Calculated properties

r²SCAN+rVV10 predicts that one He atom on free-standing monolayer h-BN with a triangular nine-atom hole (six B and three N) whose 9 rim atoms each carry one H (TS geometry for crossing the membrane) has a maximum atomic displacement in the sheet of 0.08 Å, an energy penalty for distortion of the host sheet of 0.01 eV and a magnetic moment from the integrated net spin density of 0.00 Bohr magnetons.